DFT results

tetragonal GeMo2Nb2Si7 [P4mm] by PET-MAD-S 1.6 (machine-learned potential) -> shear modulus (Hill average) 160.5 GPa, Young's modulus (Hill average) 365.9 GPa, elastic constant C11 320.1 GPa, elastic constant C12 95.31 GPa, elastic constant C13 68.08 GPa, elastic constant C33 426.4 GPa
rhombohedral aluminium carbide [R-3m], +3% biaxial strain in the (0001) plane by hybrid DFT (HSE06) -> calculated band gap 2.1 eV; vs lab value: unstrained Al4C3 (R-3m): band gap = 3.0 eV (approximate value)
orthorhombic AgCoGa2 [Amm2] by DFT-PBE -> lattice constant a 3.958 Å, lattice constant b 2.711 Å, lattice constant c 12.74 Å, density 7.442 g/cm³, mean distance to the nearest neighbour 2.487 Å
monoclinic O8Si3Ti [C2] by MS2 (remark: doubtful: it includes the strain energy of another functional's geometry) -> energy of formation -2.9 eV/atom
monoclinic Al5InN6 [P2/m] by WC -> calculated smallest direct gap 3.527 eV
TiReFeIr [P4mm], on the lattice of TiReFeCo by DFT-PBE -> net moment 0.4 μB/atom
layered hexagonal aluminium nitride [P63/mmc], -1.2% uniaxial strain along [0001] by DFT-PBE (remark: doubtful) -> birefringence (extraordinary less ordinary index) 0.094
rhombohedral Co3InO6 [R3] by DFT-PBEsol -> hole mass (harmonic mean over directions) 3.877 m_e